Computed values

Ir(001)/delafossite-type CuAlO2(01−12) interface / r²SCAN+rVV10 / metal–substrate distance 1.77 Å